Task: estimate the r2SCANh result for K2ZnSiO4 [I-4].
Answer: calculated band gap 5.24 eV